Within rev-vdW-DF2, cyclo-C(CH3)CH2CHCHCHCH_ads at the Mo(110) surface is found to have a d_min(C–Mo), adsorbate C to surface Mo of 2.22 Å, a d_min(H–Mo), adsorbate H to surface Mo of 1.98 Å, a maximum C–C bond distance in the adsorbate of 1.52 Å and a d(C–H) in the adsorbate of 1.18 Å.